Simulation summary

1. CH<sub>3</sub>C(O)<sub>2</sub>CC(CH<sub>2</sub>)O* on Rh(211): rev-vdW-DF2 shortest interfacial C–Rh bond, adsorbate C to surface Rh 2.04 Å, shortest interfacial O–Rh bond, adsorbate O to surface Rh 2.02 Å, longest C–C bond in the adsorbed species 1.55 Å, longest C-O bond length in the adsorbate 1.46 Å